Calculated properties

With TASK, we obtain for SrAl₂P₂ (space group P6₃/mmc, No. 194) a calculated band gap of 0.81 eV.
Calculations on Ba₂PbF₆ (space group Immm, No. 71) (biaxial ε∥ = +1.6%, (010) plane) with r²SCAN yield a lowest optical phonon at the zone centre (negative if imaginary) of -36.43 cm⁻¹.
With r²SCAN+SOC, we obtain for Ga₄Al₂N₄SbP (space group Cm, No. 8) a volume of 14.6 Å³/atom.
Calculations on WCo₃In₂ (space group P4/mmm, No. 123) with PET-OMat-S (machine-learned potential) yield a volume of 14.6 Å³/atom.